compound  space group  case  theory  result
AlNi2Mg  P4/mmm, tetragonal  (110) slab, 8.1 Å film  HSE06  calculated band gap 0.0 eV
Ti6C3N2  C2/m, monoclinic  (110) slab, 4.3 Å film  r²SCAN  D(E) averaged from about 0.2 eV below to about 0.2 eV above EF 0.604 states/eV per atom